- SrInP (strontium indium phosphide) [P3m1]: DFT (r2SCAN) m_e* 0.32 m_e
- Co2AlSi2 [P-3m1]: DFT (r2SCAN) computed E_g 0.0 eV
- ordered MoS₀.₅Se₀.₅Te [P3m1]: r2SCAN+D3(BJ) a 3.376 Å, c-axis length 13.40 Å, crystallographic density D_x 7.008 g/cm^3, mean NN distance 2.586 Å
- YRh₂GaBC [Fmm2]: DFT-PBEsol mean atomic volume 14 Å³/atom
- Al₂CO [P4̄m2]: SCAN+rVV10 mean atomic volume 11 Å³/atom
- intermetallic TiCu₂Al₂ [I4/mmm]: DFT (r2SCAN) D(E) averaged from about 0.2 eV below to about 0.2 eV above E_F 0.337 states/eV per atom, spin polarization around the Fermi energy 19.84 %, highest spin magnetic moment among all atomic sites 0.717 μ_B
- ordered Cd₀.₂₅Zn₀.₇₅Se [R3m], +2.4% biaxial strain in the (11-20) plane: hybrid DFT (HSE06) mean atomic volume 25 Å³/atom
- ordered Hg₀.₂₅Cd₀.₅Zn₀.₂₅Te [I4̄]: HISS+SOC computed direct band gap 1.215 eV
- Ga₂AlAs₃ (gallium aluminum arsenide) [P31m]: DFT (r2SCAN) computed direct band gap 1.153 eV
- W3Zn2CdIn6 [Fmmm]: DFT-PBEsol frequency of the lowest Γ-point optical mode (negative values denote imaginary frequencies) 50.97 cm⁻¹
- Ni₄BP [P4/mmm]: DFT-PBEsol mean atomic volume 10 Å³/atom
- Ga₂AlB₂N₅ [Imm2], at 2 GPa: r2SCAN+rVV10 (remark: without LO-TO splitting) highest phonon wavenumber at q = 0 (without LO–TO splitting) 1019 cm⁻¹
- intermetallic V₅Cu [Cmmm]: vdW-DF mean atomic volume 14 Å³/atom
- TiSe2 [P63mc], +0.8% biaxial strain in the (0001) plane: HSE06+D3(BJ) D(E) averaged from about 0.2 eV below to about 0.2 eV above E_F 0.174 states/eV per atom, E(ε) − E(0) 0.944 meV/atom, average in-plane normal stress (+ tensile, − compressive) 1.005 GPa
- InGaAl2N4 [P-42m], +1.6% biaxial strain in the (110) plane: PET-OMat-S (machine-learned potential) mean atomic volume 12 Å³/atom
- Li₅BiF₈ (lithium bismuth fluoride) [C2/m]: DFT-PBEsol (remark: doubtful: it relaxed to a cell whose proportions differ from the given one's by over 8%) frequency of the lowest Γ-point optical mode (negative values denote imaginary frequencies) -60.47 cm⁻¹, average high-frequency dielectric constant 2.368, direction-averaged n(0) 1.539
- BaCaMgTe3 [Cmcm], +3% biaxial strain in the (100) plane, other dimensions held: hybrid DFT (HSE06) computed direct band gap 2.473 eV
- LaAgAlSi₂ (lanthanum silver aluminum silicide) [I4mm]: DFT (r2SCAN) formation energy -0.4 eV atom⁻¹
- Sc₄GaPS₂ [P2/m]: PET-OMat-S (machine-learned potential) modulus of rigidity (Hill average) 46.09 GPa, VRH-averaged elastic modulus E 117.5 GPa, Poisson's ratio (Voigt–Reuss–Hill average) 0.274, v_L (polycrystal) 6.250 km s⁻¹, transverse elastic wave velocity in the polycrystal 3.486 km s⁻¹, elastic-constant Debye temperature T_D 434.1 K
- intermetallic HfPdAgAl [F4̄3m], at 20 GPa: GAM D(E) averaged from about 0.2 eV below to about 0.2 eV above E_F 0.327 states/eV per atom, Fermi-surface average of v_F 4.860 10⁵ m/s
- ScRhPt2 [P4/mmm]: OFR2 mean atomic volume 15 Å³/atom
- ordered CdSe₀.₅Te₀.₅ [I4̄2d]: r2SCAN+SOC (remark: doubtful: it includes the strain energy of another functional's geometry) formation energy -0.7 eV atom⁻¹
- MoWRh6 [P-6m2]: hybrid DFT (HSE06) formation energy -0.3 eV atom⁻¹
- BaLa2O4 [Cmcm]: DFT-PBEsol (remark: without LO-TO splitting) highest phonon wavenumber at q = 0 (without LO–TO splitting) 509 cm⁻¹